Simulation summary

HSE06 predicts that a V_O–NH complex near the o-HfO₂(100)/a-SiO₂ interface (offset 0.7 Å from interface no. 1 toward the interior of the orthorhombic HfO₂) (remark: one site in one model; not checked against measurements) has a NH binding energy (positive = bound) vs. the free radical, charge state +1 before and after of 3.69 eV, a NH binding energy (positive = bound) vs. the free radical, charge state 0 before and after of 6.59 eV and a binding energy (positive if bound) relative to a free NH radical (Fermi level at the CBM of orthorhombic HfO2) of 6.59 eV.
rev-vdW-DF2 on r2SCAN+rVV10 geometries gives Fe adatom on free-standing graphene with a H-passivated six-atom pore (one ring missing), one H on each of the 6 rim atoms (remark: not checked against measurements; the top is a crossing of two electronic states; assumes that the spin changes freely) an activation energy for penetration of the sheet from the site where it lands of 0.70 eV.
RPBE predicts that a periodically ordered alloy containing 1 Be_In per 8 In lattice sites in indium monophosphide (InP) [F4̄3m, No. 216] (neutral In₇BeP₈ supercell, space group F4̄3m, uniaxial tension along [111], all other stress components relaxed) has a σ_true (tension, ε = 10%) of 6.15 GPa, a σ_true (tension, ε = 11.2%) of 6.50 GPa, a σ_true (tension, ε = 12.5%) of 6.96 GPa, a σ_true (tension, ε = 15%) of 7.79 GPa, a σ_true (tension, ε = 17.5%) of 8.09 GPa and a σ_true (tension, ε = 18.8%) of 8.00 GPa.
ωB97X-D3(BJ) predicts that the transition state of the gas-phase protolysis MoH2(EtCp)2 + HCl → MoH2(EtCp)Cl + EtCpH (singlet path; EtCpH: 1-ethylcyclopentadiene) has an incipient H–C bond distance of 1.15 Å and a MBO(H···C) for the bond being formed of 0.79.
optB88-vdW//rev-vdW-DF2 gives SiH₂CH₃* dissociation into CH₃* and SiH₂* on the Si/Ti-terminated Ti₅Si₃(0001) surface (remark: not checked against measurements; the program warned about an electronic state) a reaction energy relative to isolated adsorbed species, without coadsorbate interactions of -0.14 eV.
HISS predicts that C on Si's site near the interface of SiO2 on the polar faces of 4H-SiC (model 3) (1.6 Å into the 4H-SiC from interface 2, the C face, (000-1), of 4H-SiC against SiO2, at a site bonded to 4 C) (remark: one site in one model; the same calculation in HSE06 missed its lab check) has an effective correlation energy U_eff at charge state +1 of -0.15 eV and an effective correlation energy U_eff at charge state 0 of 3.98 eV.
HSE06 on r2SCAN geometries predicts that an O atom (bonded to 2 Ga and 1 Zn; 3.43 Å from the defect) at an O vacancy with two H 3.4 and 5.8 Å away (charge +2; as one H on metal and a hydroxyl; the missing O was bonded to 2 Ga and 1 Zn; the metals nearest to the vacant site are Ga at 1.7 Å, Ga at 2.0 Å, Zn at 2.2 Å, Ga at 3.3 Å and Zn at 3.4 Å) in amorphous GaZnO_x (Ga/Zn = 2/1) (remark: such values missed their lab check; a learned potential made the glass; includes a lasting rearrangement of the glass) has a ¹⁷O quadrupolar coupling constant C_Q of 5.77 MHz.
PBEsol predicts that the band of the Si-C stretch of C bonded to two C and Si (mixed with the C-C stretch of CH bonded to two C; bend of CH bonded to two C; one mode per cell) at the reacting site after the step O-H* + SiPh(OMe)3 → O-SiPh(OMe)2* + MeOH on amorphous SiO2 with 4.1 OH per nm² (1.5 nm² cell) (remark: not checked against measurements; one small patch, and a learned potential made the glass; the product may have lower forms) has an IR band intensity per simulation cell (electric field along the surface normal) of 1.1 km/mol.